Simulation summary

tetragonal CaGeHZn in P4/nmm, tetragonal was studied in SCAN (remark: doubtful: it includes the strain energy of another functional's geometry), where its enthalpy of formation equals -0.46 eV per atom.
tetragonal AuGa in I41/amd, tetragonal was studied in MS2, where its average DOS within approximately ±0.2 eV of the Fermi level equals 0.416 states/eV per atom and its mean Fermi velocity ⟨vF⟩ equals 7.837 10⁵ m/s.
hexagonal Pd2Si in P-62m, hexagonal was studied in PBEsol (remark: without LO-TO splitting), where its highest Γ-point phonon frequency equals 366 1/cm.
trigonal GeSi6Sn in P3m1, trigonal was studied in PBEsol (remark: without LO-TO splitting), where its highest Γ-point phonon frequency equals 476 1/cm.
Within r2SCAN+SOC, La3Zn2Ga in P4/mmm (-0.75% biaxial strain in the (100) plane) is found to have an average volume per atom of 26.4 Å³ per atom.
cubic Cd4RhSc in F-43m, cubic was studied in PBEsol, where its enthalpy of formation equals -0.11 eV per atom.
Within PBEsol, monoclinic Ca2O5W in C2, monoclinic is found to have a softest optical mode frequency at q = 0 (negative if unstable) of 152.9 1/cm, a mean high-frequency relative permittivity of 3.718 and a static refractive index n(0) averaged over directions of 1.928.
Within PBEsol, monoclinic Al4As4Ga2NP in Cm, monoclinic (+1.5% shear strain between [001] and [010]) is found to have a strain energy of 0.700 meV/atom and a τ of 0.752 GPa.
tetragonal Al2SnTe in I-42d, tetragonal was studied in PBEsol, where its modulus of rigidity (Hill average) equals 23.17 GPa, its isotropic Young's modulus in the Voigt–Reuss–Hill (VRH) scheme equals 59.41 GPa, its elastic modulus C11 equals 65.88 GPa, its elastic modulus C12 equals 36.38 GPa and its elastic modulus C13 equals 34.19 GPa.
Ga3Al2PAs4 in R3m was studied in PET-MAD-S 1.6 (machine-learned potential) (remark: without LO-TO splitting), where its highest Γ-point phonon frequency equals 383 1/cm.
Within PET-OMAD-S (machine-learned potential), tetragonal Ge2HfSi2W in P4mm, tetragonal is found to have an enthalpy of formation of -0.33 eV per atom.
trigonal OZn in P3m1, trigonal was studied in PBEsol (remark: doubtful), where its static k value equals 10.6. When OZn (P63mc) is measured, the static permittivity is 8.5 (300 K).
Within r²SCAN, Li2CdSnSe2Te2 in C2 (on the lattice of Li2CdGeSe2Te2) (remark: without LO-TO splitting) is found to have a highest Γ-point phonon frequency of 397 1/cm.
monoclinic Ge2S4Se4SiSn in C2/m, monoclinic was studied in LDA, where its average volume per atom equals 21.0 Å³ per atom.
Within LDA, rhombohedral AgNiSrZn in R3m, rhombohedral is found to have an average volume per atom of 20.2 Å³ per atom.
orthorhombic Mo2NiRu in Pmmm, orthorhombic was studied in r2SCAN+rVV10, where its average volume per atom equals 13.8 Å³ per atom.